A complex of Ga incorporated on the Mg sublattice and Ga incorporated on the Mg sublattice (Ga(Mg)–Ga(Mg)) in rock-salt MgO (charge -1, spin 1/2, about C2h symmetry, nucleus: Mg with 6 O at 2.01 to 2.12 Å, 4.45 Å from the atom with the most spin, mean of 2 alike) was studied in HSE06 (remark: this charge is never the stable one), where its ²⁵Mg nuclear quadrupole coupling constant equals -5.43 MHz, its asymmetry parameter of the electric-field-gradient (EFG) tensor equals 0.17, its spin-up minus spin-down electron count in the atom's Voronoi cell equals 0.004 electrons, its PAW-sphere s spin population of the atom equals 0.001 electrons and its p contribution to the site's PAW-sphere spin magnetisation equals 0.001 electrons.